DFT results

perovskite cerium scandate by r2SCAN+U -> highest lattice vibrational frequency 660 cm⁻¹, average phonon frequency ⟨ω⟩ 310 cm⁻¹, Debye temperature ΘD based on the mean phonon frequency ⟨ω⟩ 594 K, largest phonon DOS gap 58 cm⁻¹, zero-point vibrational energy 57.6 meV/atom, specific heat cv at 298 K 0.435 J/(g K)
tellurium(VI) oxide (TeO₃) in Pnna, conduction electrons by HSE06 with spin–orbit coupling -> Seebeck coefficient at 900 K and a carrier concentration of 1e+18 cm⁻³ -534 μV K⁻¹, Seebeck coefficient at 900 K and a carrier concentration of 1e+19 cm⁻³ -337 μV K⁻¹, Seebeck coefficient at 900 K and a carrier concentration of 1e+20 cm⁻³ -156 μV K⁻¹
silver zinc phosphate (AgZnPO₄) in P2₁/c, valence-band holes by HSE06 with spin–orbit coupling -> Seebeck coefficient at 600 K and a carrier concentration of 1e+18 cm⁻³ 798 μV K⁻¹, Seebeck coefficient at 600 K and a carrier concentration of 1e+19 cm⁻³ 600 μV K⁻¹, Seebeck coefficient at 600 K and a carrier concentration of 1e+20 cm⁻³ 402 μV K⁻¹, Seebeck coefficient at 600 K and a carrier concentration of 1e+21 cm⁻³ 202 μV K⁻¹
beta-dizirconium oxide phosphate, valence-band holes by HSE06 with spin–orbit coupling -> peak τ-scaled power factor σS²/τ at 300 K 9.4 ×10¹⁰ W/(m K² s), peak τ-scaled power factor σS²/τ at 600 K 18 ×10¹⁰ W/(m K² s), peak τ-scaled power factor σS²/τ at 900 K 21 ×10¹⁰ W/(m K² s)
Ca4 Mg1 N6 Si2 in Fddd by DFT-r2SCAN -> position of the strongest infrared absorption band 866 cm⁻¹, integrated intensity of the strongest infrared absorption band 2388 km/mol, summed IR intensity ΣI_IR 13132 km/mol, ωLO,max 960 cm⁻¹
B3 Co1 La1 O7 in Cmme, at 600 kelvin by r2SCAN+U -> 50% thermal conductivity accumulation frequency 110 cm⁻¹, 90% thermal conductivity accumulation frequency 682 cm⁻¹
Bi2 O10 Se3 in C2/c by DFT-r2SCAN -> total (electronic + ionic) dielectric constant 16.2
B4 Bi1 Ga3 O12 in R32 by DFT-r2SCAN (remark: without LO-TO splitting) -> maximum zone-center phonon frequency (no LO-TO splitting) 1314 cm⁻¹